DFT results

crystal  space group  theory  bulk modulus [GPa]  shear modulus [GPa]  Young's modulus [GPa]
Nb9Cu  R-3m  r2SCAN  170  13  39